| formula | space group | case | theory | remark | result |
|---|---|---|---|---|---|
| BaNCTeCl | P21/m | +2.4% biaxial strain in the (100) plane, other dimensions held | mBJ | doubtful | hole mass (harmonic mean over directions) 2.286 m_e |
| rock-salt HfN | Fm-3m | at 6 GPa | SCAN | - | density of states within about 0.2 eV of the Fermi level 0.284 states/eV per atom; mean Fermi velocity 11.54 10⁵ m/s |